DFT results

calcium hafnium molybdenum oxide Ca2HfMoO6 in P21/c
functional: r²SCAN+U
one-dimensional rms displacement of Ca atoms at 298 K: 0.083 Å
one-dimensional rms displacement of Hf atoms at 298 K: 0.056 Å
one-dimensional rms displacement of Mo atoms at 298 K: 0.053 Å
one-dimensional rms displacement of O atoms at 298 K: 0.081 Å

ordered CdTe0.25S0.75 in R3m
functional: r²SCAN+rVV10
heat of formation: -0.7 eV atom⁻¹